{"formula": "pre-perovskite lead titanate", "xc": "a search for surface states (r2SCAN)", "surface band gap (semilocal DFT) [eV]": 2.64}